Calculated properties

HSE predicts that Ta on Ge's site in Ge4SeS3 (P-1) (an ordered alloy, on the 2i site with 3 S neighbours at a mean 2.44 Å, with the pure elements as reservoirs) (remark: a hybrid suits this metal reservoir poorly; not checked against measurements) has a defect formation energy E^f for a mid-gap Fermi level of 0.43 eV, a lowest-formation-energy charge state at midgap of 0.00 e, a formation energy (charge +3, Fermi level at VBM) of -0.78 eV, a formation energy (charge +2, Fermi level at VBM) of -0.68 eV, a formation energy (charge +1, Fermi level at VBM) of -0.31 eV and a formation energy (charge 0, Fermi level at VBM) of 0.43 eV. rev-vdW-DF2 with HSE06 band edges gives Nb_Zn in cubic ordered ZnSe0.25S0.75 (P-43m) (chemically ordered alloy, elemental reservoirs (Δμi = 0 for all species)) (remark: not checked against measurements) a defect formation energy E^f for a mid-gap Fermi level of 1.89 eV and a lowest-formation-energy charge state at midgap of 1 e. rev-vdW-DF2 with HSE06 band edges predicts that Rh_Mo in 3R-MoS2 (R3m) (Δμi = 0 for all elements, relative to the elemental phases) (remark: not checked against measurements) has a defect formation energy E^f for a mid-gap Fermi level of 3.98 eV and a lowest-formation-energy charge state at midgap of -1 e. r2SCAN with HSE06 band edges gives interstitial Cr in GaAl3P4 (P-43m) (an ordered alloy, with the pure elements as reservoirs) (remark: a lower state may be missing; not checked against measurements) a defect formation energy E^f for a mid-gap Fermi level of 1.48 eV and a lowest-formation-energy charge state at midgap of 1 e. rev-vdW-DF2 with HSE06 band edges gives Ca on In's site in InAl3As4 (P-43m) (an ordered alloy, with the pure elements as reservoirs) (remark: not checked against measurements) a defect formation energy E^f for a mid-gap Fermi level of -0.26 eV and a lowest-formation-energy charge state at midgap of -1 e. rev-vdW-DF2 with HSE06 band edges gives a substitutional vanadium impurity at the indium site in tetragonal ordered In0.5Al0.5P (P-4m2) (Δμi = 0 for all elements, relative to the elemental phases) (remark: not checked against measurements) a defect formation energy E^f for a mid-gap Fermi level of 0.65 eV and a lowest-formation-energy charge state at midgap of 0.00 e. r2SCAN with HSE06 band edges predicts that Sc_Zr in ordered Hf0.5Zr0.5O2 (Cmmm) (Δμi = 0 for all elements, relative to the elemental phases) (remark: not checked against measurements) has a defect formation energy E^f for a mid-gap Fermi level of 0.64 eV and a lowest-formation-energy charge state at midgap of -1 e. r2SCAN+rVV10 with HSE06 band edges gives N_i in triclinic ordered GeSe0.75S0.25 (P-1) (chemically ordered alloy, elemental reservoirs (Δμi = 0 for all species)) (remark: a lower state may be missing; not checked against measurements) a defect formation energy E^f for a mid-gap Fermi level of 1.70 eV and a lowest-formation-energy charge state at midgap of -1 e. r2SCAN with HSE06 band edges predicts that Cd_Nb in ferroelectric LiNbO3 (R3c) (Δμi = 0 for all elements, relative to the elemental phases) (remark: not checked against measurements) has a defect formation energy E^f for a mid-gap Fermi level of 8.64 eV and a lowest-formation-energy charge state at midgap of -3 e. rev-vdW-DF2 with HSE06 band edges gives a B-on-Zn substitution in ordered Mg0.5Zn0.5Se (P-4m2, No. 115) (ordered alloy, chemical potentials referenced to the elemental phases) (remark: not checked against measurements) a defect formation energy E^f for a mid-gap Fermi level of 2.17 eV and a lowest-formation-energy charge state at midgap of 1 e. HSE gives Bi on Si's site in HfSiO4 (I41/amd) (with the pure elements as reservoirs) (remark: not checked against measurements) a defect formation energy E^f for a mid-gap Fermi level of 9.65 eV, a lowest-formation-energy charge state at midgap of -1 e, a formation energy (charge +1, Fermi level at VBM) of 7.55 eV, a formation energy (charge 0, Fermi level at VBM) of 10.20 eV, a formation energy (charge -1, Fermi level at VBM) of 13.27 eV and a formation energy (charge -3, Fermi level at VBM) of 26.08 eV. r2SCAN with HSE06 band edges predicts that Cr_Ga in cubic ordered Ga0.75Al0.25P (P-43m) (chemically ordered alloy, elemental reservoirs (Δμi = 0 for all species)) (remark: not checked against measurements) has a defect formation energy E^f for a mid-gap Fermi level of 1.64 eV and a lowest-formation-energy charge state at midgap of 0.00 e. HSE gives W_C in orthorhombic Si2CN4 (Aea2) (Δμi = 0 for all elements, relative to the elemental phases) (remark: a hybrid suits this metal reservoir poorly; not checked against measurements) a defect formation energy E^f for a mid-gap Fermi level of 3.50 eV, a lowest-formation-energy charge state at midgap of 0.00 e, a formation energy (charge +2, Fermi level at VBM) of -0.79 eV, a formation energy (charge +1, Fermi level at VBM) of 1.07 eV, a formation energy (charge 0, Fermi level at VBM) of 3.50 eV and a formation energy (charge -1, Fermi level at VBM) of 6.44 eV. rev-vdW-DF2 with HSE06 band edges gives Na_Bi in orthorhombic SrBi2Ta2O9 (Cmc2_1) (Δμi = 0 for all elements, relative to the elemental phases) (remark: not checked against measurements) a defect formation energy E^f for a mid-gap Fermi level of 0.55 eV and a lowest-formation-energy charge state at midgap of -2 e. rev-vdW-DF2 with HSE06 band edges predicts that P_Se in cubic ordered Mg0.25Zn0.75Se (P-43m) (chemically ordered alloy, elemental reservoirs (Δμi = 0 for all species)) (remark: not checked against measurements) has a defect formation energy E^f for a mid-gap Fermi level of 1.71 eV and a lowest-formation-energy charge state at midgap of -1 e. rev-vdW-DF2 with HSE06 band edges gives Bi on Be's site in wurtzite BeO (P63mc) (with the pure elements as reservoirs) (remark: not converged with the cell's size; not checked against measurements) a defect formation energy E^f for a mid-gap Fermi level of 11.21 eV and a lowest-formation-energy charge state at midgap of 1 e. HSE gives Pd_W in monoclinic WO3 (P2_1/c) (Δμi = 0 for all elements, relative to the elemental phases) (remark: a hybrid suits this metal reservoir poorly; not checked against measurements) a defect formation energy E^f for a mid-gap Fermi level of 10.34 eV, a lowest-formation-energy charge state at midgap of -2 e, a formation energy (charge +1, Fermi level at VBM) of 9.27 eV, a formation energy (charge -2, Fermi level at VBM) of 13.50 eV and a formation energy (charge -3, Fermi level at VBM) of 15.77 eV. r2SCAN with HSE06 band edges gives Re_Ce in ceria (CeO2) (Δμi = 0 for all elements, relative to the elemental phases) (remark: not checked against measurements) a defect formation energy E^f for a mid-gap Fermi level of 5.93 eV and a lowest-formation-energy charge state at midgap of 3 e. rev-vdW-DF2 with HSE06 band edges predicts that Ru_i in cubic ordered Ga0.875Al0.125As (F-43m) (chemically ordered alloy, elemental reservoirs (Δμi = 0 for all species)) (remark: a lower state may be missing; not checked against measurements) has a defect formation energy E^f for a mid-gap Fermi level of 2.94 eV and a lowest-formation-energy charge state at midgap of 1 e. r2SCAN with HSE06 band edges gives W_Zn in zinc-blende ZnS (Δμi = 0 for all elements, relative to the elemental phases) (remark: not checked against measurements) a defect formation energy E^f for a mid-gap Fermi level of 4.04 eV and a lowest-formation-energy charge state at midgap of 1 e. r2SCAN with HSE06 band edges gives Pd_Ti in rhombohedral ordered PbZr0.5Ti0.5O3 (R3m) (Δμi = 0 for all elements, relative to the elemental phases) (remark: not checked against measurements) a defect formation energy E^f for a mid-gap Fermi level of 9.00 eV and a lowest-formation-energy charge state at midgap of 0.00 e. HSE predicts that Ge_Ga in tetragonal ordered Ga0.5Al0.5Sb (P-4m2) (chemically ordered alloy, elemental reservoirs (Δμi = 0 for all species)) (remark: not checked against measurements) has a defect formation energy E^f for a mid-gap Fermi level of 1.01 eV, a lowest-formation-energy charge state at midgap of 1 e and a formation energy (charge +1, Fermi level at VBM) of 0.46 eV. HSE predicts that Cd_In in cubic ordered In0.25Al0.75P (P-43m) (chemically ordered alloy, elemental reservoirs (Δμi = 0 for all species)) (remark: not checked against measurements) has a defect formation energy E^f for a mid-gap Fermi level of 0.79 eV, a lowest-formation-energy charge state at midgap of -1 e, a formation energy (charge 0, Fermi level at VBM) of 1.62 eV and a formation energy (charge -1, Fermi level at VBM) of 1.99 eV. rev-vdW-DF2 with HSE06 band edges predicts that K_Y in monoclinic YAl3N4 (Cm) (chemically ordered alloy, elemental reservoirs (Δμi = 0 for all species)) (remark: not checked against measurements) has a defect formation energy E^f for a mid-gap Fermi level of 7.16 eV and a lowest-formation-energy charge state at midgap of -2 e. rev-vdW-DF2 with HSE06 band edges predicts that Si_i in cubic Dy2O3 (Ia-3) (Δμi = 0 for all elements, relative to the elemental phases) (remark: a lower state may be missing; an unsure finite-size correction; the guest's 4f shell is frozen; not checked against measurements) has a defect formation energy E^f for a mid-gap Fermi level of 0.75 eV. rev-vdW-DF2 with HSE06 band edges gives Pb_In in cubic ordered In0.75Al0.25As (P-43m) (chemically ordered alloy, elemental reservoirs (Δμi = 0 for all species)) (remark: not checked against measurements) a defect formation energy E^f for a mid-gap Fermi level of 0.93 eV and a lowest-formation-energy charge state at midgap of 1 e. HSE gives Ni_Ba in rhombohedral BaTiO3 (R3m) (Δμi = 0 for all elements, relative to the elemental phases) (remark: a hybrid suits this metal reservoir poorly; not checked against measurements) a defect formation energy E^f for a mid-gap Fermi level of 5.37 eV, a lowest-formation-energy charge state at midgap of 0.00 e, a formation energy (charge +2, Fermi level at VBM) of 3.54 eV, a formation energy (charge +1, Fermi level at VBM) of 3.96 eV, a formation energy (charge 0, Fermi level at VBM) of 5.37 eV and a formation energy (charge -1, Fermi level at VBM) of 8.61 eV. HSE gives C_O in orthorhombic ordered Mg0.5Zn0.5O (Pmc2_1) (ordered alloy, lattice site 2a, coordination shell Mg ×2, Zn ×2 at avg. 1.98 Å, μi = μi(pure element)) (remark: not checked against measurements) a defect formation energy E^f for a mid-gap Fermi level of 7.87 eV, a lowest-formation-energy charge state at midgap of 2 e, a formation energy (charge +4, Fermi level at VBM) of 0.64 eV, a formation energy (charge +3, Fermi level at VBM) of 2.25 eV, a formation energy (charge +2, Fermi level at VBM) of 4.00 eV and a formation energy (charge 0, Fermi level at VBM) of 8.49 eV. rev-vdW-DF2 with HSE06 band edges gives Na on Zn's site in MgZn7Se8 (F-43m) (an ordered alloy, on the 24g site with 4 Se neighbours at a mean 2.46 Å, with the pure elements as reservoirs) (remark: not checked against measurements) a defect formation energy E^f for a mid-gap Fermi level of 0.50 eV and a lowest-formation-energy charge state at midgap of -1 e. HSE predicts that Ti_Al in luzonite Ga0.75Al0.25As (chemically ordered alloy, elemental reservoirs (Δμi = 0 for all species)) (remark: a hybrid suits this metal reservoir poorly; not checked against measurements) has a defect formation energy E^f for a mid-gap Fermi level of 0.65 eV, a lowest-formation-energy charge state at midgap of 0.00 e, a formation energy (charge +1, Fermi level at VBM) of 0.24 eV, a formation energy (charge 0, Fermi level at VBM) of 0.65 eV and a formation energy (charge -1, Fermi level at VBM) of 1.94 eV. rev-vdW-DF2 with HSE06 band edges gives W_Sb in monoclinic BiSbTe3 (P2/m) (chemically ordered alloy, elemental reservoirs (Δμi = 0 for all species)) (remark: an unsure finite-size correction; not checked against measurements) a defect formation energy E^f for a mid-gap Fermi level of 2.10 eV and a lowest-formation-energy charge state at midgap of 0.00 e. r2SCAN+rVV10 with HSE06 band edges gives N on As's site in Al2SbAs (P-4m2) (an ordered alloy, with the pure elements as reservoirs) (remark: not checked against measurements) a defect formation energy E^f for a mid-gap Fermi level of 0.57 eV and a lowest-formation-energy charge state at midgap of 0.00 e.